{"compound": "MnRu₂In₃", "space_group": "P4/mmm", "method": "PET-OMat-S (machine-learned potential)", "bulk modulus B_0 [GPa]": 115}
{"compound": "PbH₃BrClF", "space_group": "Pnma", "system": "at p = 1 GPa", "method": "HSE06+D3(BJ)", "volume [Å³/atom]": 18.4}
{"compound": "Pt₂BiSbAs₂", "space_group": "P2₁", "method": "PET-OMat-S (machine-learned potential)", "ΔE_f [eV/atom]": -0.38}
{"compound": "RbAlSe2O8", "space_group": "P-3m1", "method": "mBJ", "remark": "doubtful", "harmonic average of the effective mass of holes over crystal directions [m₀]": 2.788}